First-principles data

- Zr4N4AtI3 in P-1: SOGGA (remark: doubtful: it includes the strain energy of another functional's geometry) energy relative to the Fmm2 order 0.087 meV/atom
- Cu2CdGeS2Te2 in C2: PET-OMat-S (machine-learned potential) energy relative to the Fmm2 order 14.02 meV/atom
- Ag₃ZrSe₄ in #7: DFT-HSE06 (remark: doubtful: it includes the strain energy of another functional's geometry) energy relative to the Fmm2 order 25.00 meV/atom
- Na4C4P3N in Amm2: DFT (LDA) (remark: doubtful: it includes the strain energy of another functional's geometry) energy relative to the Fmm2 order -4.388 meV/atom
- Mn₃Al₃SiGe₂ in #38: DFT (LDA) (remark: doubtful: it includes the strain energy of another functional's geometry) energy relative to the Fmm2 order 0.065 meV/atom
- Li₂CdSiS₂Se₂ in #6: DFT (LDA) (remark: doubtful: it includes the strain energy of another functional's geometry) energy relative to the Fmm2 order 1.208 meV/atom
- Li2HgSnS2Te2 in Ama2: B3PW91 (remark: doubtful: it includes the strain energy of another functional's geometry) energy relative to the Fmm2 order 79.19 meV/atom
- Zr4N4BrClI2 in C2: rev-vdW-DF2 energy relative to the Fmm2 order -7.570 meV/atom
- Cs₂SnBrCl₃I₂ in #39: DFT-HSE06 energy relative to the Fmm2 order 2.428 meV/atom
- Cd₂Zn₂SeTe₃ in #42, C2 site ordering: Stillinger-Weber (force field) energy relative to the Fmm2 order 0.000 meV/atom
- PbHg₃S₂Se₂ in #25, Aem2 site ordering: PET-OMAD-S (machine-learned potential) energy relative to the Fmm2 order -3.036 meV/atom
- Ag2CdSiSe2Te2 in Pm: vdW-DF-cx (remark: doubtful: it includes the strain energy of another functional's geometry) energy relative to the Fmm2 order -3.708 meV/atom
- Cu₂HgSiSe₂Te₂ in #5: MS-PBEl (remark: doubtful: it includes the strain energy of another functional's geometry) energy relative to the Fmm2 order 19.89 meV/atom
- AgHg2InSe2S2 in Pc: DFT-r2SCAN energy relative to the Fmm2 order -1.743 meV/atom
- Cu2CdSnS2Se2 in Amm2: DFT-PBEsol energy relative to the Fmm2 order -0.942 meV/atom
- In₃AlP₂Sb₂ in #38: HSEsol (remark: doubtful: it includes the strain energy of another functional's geometry) energy relative to the Fmm2 order 1.814 meV/atom